DFT results

* ZnO (P3m1), substitutional Cu impurity at the Zn site (Cu(Zn)), substituted fraction x = 1/18: DFT (r2SCAN) cell spin magnetic moment 0.999 Bohr magnetons, maximum atom-resolved spin moment 0.617 Bohr magnetons